First-principles data

At the PET-MAD-S 1.6 (machine-learned potential) level, ZnPb<sub>3</sub>SeTe<sub>3</sub> (R3m) shows a volume of 39 Å³ per atom.

According to PBE+D3(BJ), Nb<sub>2</sub>WMoSe<sub>8</sub> (niobium tungsten molybdenum selenide) (Pmm2) (uniaxial strain ∥ [001]: -0.75%) (remark: doubtful: the average over energy may be far from the value at the Fermi level itself, and can even change the other way) has a density of states within about 0.4 eV of the Fermi level of 0.478 states/eV per atom.

According to r2SCAN+D4, AgNO<sub>2</sub> (Imm2) has an electron effective mass of 1.70 electron masses.

According to PBEsol, Al<sub>2</sub>Ga<sub>3</sub>N<sub>2</sub>Sb<sub>3</sub> (Cm) has a density of states within about 0.2 eV of the Fermi level of 0.181 states/eV per atom.

According to WC, intermetallic Pd<sub>3</sub>Cu (Cmmm) has a density of states within about 0.2 eV of the Fermi level of 1.102 states/eV per atom.

At the PBE level, In<sub>4</sub>CN<sub>3</sub> (Pm-3m) shows a density of states within about 0.2 eV of the Fermi level of 0.332 states/eV per atom.

At the WC level, CsAlO<sub>2</sub> (cesium aluminum oxide) (Fd-3m) shows a shear modulus (Hill average) of 46.22 GPa, a Young's modulus (Hill average) of 119.9 GPa, an elastic constant C11 of 126.9 GPa, an elastic constant C12 of 84.03 GPa and an elastic constant C44 of 76.85 GPa.

At the PBE level, intermetallic Au<sub>9</sub>Ag<sub>2</sub>CuIn<sub>3</sub> (P3m1) shows a volume of 21 Å³ per atom.

According to PBE, ordered Sn<sub>0.75</sub>Si<sub>0.25</sub>O<sub>2</sub> (R-3) ((10-10)-plane biaxial strain: -1.5%) has a calculated band gap of 1.2 eV.

At the PBE level, Ba<sub>2</sub>TiSnO<sub>6</sub> (barium titanium tin oxide) (Pmm2) shows a longest distance from Ba to its first shell of neighbours of 2.983 Å.

According to MACE-MPA-0 (machine-learned potential), Bi2InGaO6 (P-6m2) has a shear modulus (Hill average) of 44.76 GPa, a Young's modulus (Hill average) of 120.9 GPa, an elastic constant C11 of 174.7 GPa, an elastic constant C12 of 110.4 GPa, an elastic constant C13 of 113.1 GPa and an elastic constant C33 of 188.2 GPa.

At the GW (G0W0@PBE) level, Mo2SSe3 (P3m1) shows a calculated band gap of 1.0 eV.

At the MACE-MPA-0 (machine-learned potential) level, ordered Ge<sub>0.5</sub>Si<sub>0.5</sub>O<sub>2</sub> (P2<sub>1</sub>/c) shows a formation energy of -2.3 eV per atom.

According to PBE+D3(BJ), VTi<sub>3</sub>S<sub>5</sub>Se<sub>3</sub> (P3m1) has a density of states within about 0.4 eV of the Fermi level of 0.423 states/eV per atom, a spin polarisation near the Fermi level of -5.10 % and a largest spin moment on one atom of 0.799 μB.

According to MACE-MPA-0+D3(BJ) (machine-learned potential), BiSbCl<sub>3</sub>I<sub>3</sub> (P3) has an elastic constant C44 of 2.72 GPa and a Poisson's ratio (Hill average) of 0.276.

According to PBEsol, Cu<sub>2</sub>InAlO<sub>4</sub> (copper indium aluminum oxide) (C2/m) (remark: doubtful) has a hole mass (harmonic mean over directions) of 2.761 m_e.